amorphous In-Ga-Zn oxide (In:Ga:Zn = 4:2:3), O atom (bonded to 3 In and 1 Zn; 2.60 Å from the defect) at interstitial H (charge -1; as H on metal; nearest metals In at 1.8 Å, In at 2.0 Å, Ga at 2.1 Å, In at 2.6 Å and In at 3.5 Å) / r2SCAN (remark: such values missed their lab check; a learned potential made the glass; usually not the lowest form at this charge) / electric quadrupole coupling constant C_Q of the O-17 nucleus 2.64 MHz / asymmetry parameter η of the electric field gradient tensor 0.57
amorphous InGaZnO4 of low density (5.24 g/cm³), O atom (bonded to 2 In and 1 Ga; 3.00 Å from the defect) at interstitial H (charge -1; as H on metal; nearest metals Zn at 1.6 Å, Zn at 2.6 Å, Ga at 2.7 Å, Zn at 3.1 Å and In at 3.1 Å) / LAK on r²SCAN geometries (remark: such values missed their lab check; a learned potential made the glass; usually not the lowest form at this charge) / electric quadrupole coupling constant C_Q of the O-17 nucleus 5.05 MHz